First-principles data

compound	symmetry	system	functional	remark	result
amorphous In2O3	-	O atom (neighbours In at 2.15 Å (which has 5 O), In at 2.16 Å (5 O), In at 2.27 Å (4 O), In at 2.33 Å (6 O); 2.94 Å from the defect) at an O vacancy (charge 0; the missing O was bonded to 3 In; nearest metals In at 1.9 Å, In at 2.0 Å, In at 2.3 Å, In at 2.5 Å and In at 3.4 Å)	DFT (r2SCAN)	not checked against measurements; a learned potential made the glass; it may ionize in a larger cell; includes a lasting rearrangement of the glass; with the core hole its sign may differ	O 1s XPS binding energy shift (initial-state approximation) referenced to the mean of all O sites in the defect-free film 0.40 eV; initial-state ΔBE(O 1s) vs. the same atom without the defect 0.85 eV
OH-terminated β-Ga<sub>2</sub>O<sub>3</sub>(010) with 5.8 terminal OH/nm² plus 5.8 bridging OH/nm²	-	reaction O-H* + AlCl3 → O-AlCl2* + HCl (first ligand exchange), A = 1.37 nm² per surface cell	transition-state theory on RPBE//r2SCAN+rVV10	r2SCAN+rVV10 missed its lab check on barriers; a lower path may exist; the saddle may be that of another motion	common logarithm of the rate constant in s⁻¹ for going from an intermediate over the barrier at 100 °C 6.3; common logarithm of the rate constant in s⁻¹ for going from an intermediate over the barrier at 200 °C 7.9; common logarithm of the rate constant in s⁻¹ for going from an intermediate over the barrier at 300 °C 9.0; common logarithm of the rate constant in s⁻¹ for going from an intermediate over the barrier at 400 °C 9.7
O vacancy with added H near the interface of Al<sub>2</sub>O<sub>3</sub> on GaAs(001) terminated by Ga	-	0.1 Å into the amorphous Al2O3 from interface 1, the upper cation-terminated (001) face of GaAs against Al2O3	DFT (r2SCAN)	one site in one model; includes a wider rearrangement of the stack; a lower structure may be missing; not checked against measurements	hydrogen binding energy referenced to the isolated atom in the n-type limit (Fermi energy at the CBM of GaAs, positive if favorable) 1.82 eV
GaN	-	Mn<sub>Ga</sub>-B<sub>Ga</sub> complex, charge +1, C1 symmetry, local vibrational mode: the 3rd highest of 10	HSE06 at r2SCAN's lattice	may lie within the host's longitudinal optical band	ν<sub>harm</sub> 771 cm⁻¹
single Mo adatom at an A step (with a square microfacet) of Mg(0001)	-	-	transition-state theory on RPBE with r2SCAN+rVV10's prefactor	the same calculation in r2SCAN+rVV10 missed its lab check on barriers; the adatom is metastable, as it's lower once it enters or rearranges the surface	hopping rate per path along the step edge, at its foot, at 25 °C 1.7e+06 s⁻¹; hopping rate per path along the step edge, at its foot, at 100 °C 2.9e+07 s⁻¹; hopping rate per path along the step edge, at its foot, at 250 °C 7.6e+08 s⁻¹; hopping rate per path along the step edge, at its foot, at 400 °C 4.6e+09 s⁻¹
Ta segregated at the fcc Ir Σ5 (310)[001] symmetric tilt GB	-	sitting substitutionally on Ir positions, solute excess counted as 4.28 solute atoms per nm²	DFT (r2SCAN)	-	nearest-neighbor Ta-Ir distance (shortest) 2.64 Å; Q<sub>Bader</sub> of solute Ta 1.79 e; Δδ<sub>n</sub> (normal expansion, relative to clean GB) 0.06 Å
O interstitial in amorphous Ga-Zn-O (Ga:Zn = 5:1)	-	site whose relaxed q = 0 state is a peroxy group, bonds in Å: first O to Ga 1.98 and Zn 2.02, second O to Ga 1.89 and Zn 2.06	HISS	a learned potential made the glass; not checked against measurements, and a related check on crystals missed; a single hole may be bound too weakly; one site in one model; includes a lasting rearrangement of the glass	effective Hubbard correlation energy U of the defect -1.07 eV
SiC	P6<sub>3</sub>mc	6H, (10-10)[-12-10] shear, all other stress components relaxed	DFT (r2SCAN)	-	strain perpendicular to the slip plane at a shear strain of 21% 2.9 %; strain perpendicular to the slip plane at a shear strain of 24.5% 3.6 %; strain perpendicular to the slip plane at a shear strain of 28% 4.2 %; strain perpendicular to the slip plane at a shear strain of 31.5% 4.8 %; strain perpendicular to the slip plane at a shear strain of 35% 5.2 %